DFT results

Calculations on the etch step (*Si)3Si• + IF5(g) → (*Si)3SiF + IF4(g) (the dangling bond taking F from IF5) on H-covered Si(111) with one adatom bound to each topmost Si (simulation box with 1.15 nm² in-plane area) with HSE06-D3(BJ)//r²SCAN+rVV10 with a ωB97M-V cluster correction (remark: not checked against measurements) yield an energy of adsorption before reaction (negative = favourable) of -0.23 eV and an overall reaction energy (isolated reactants to isolated products) of -1.82 eV.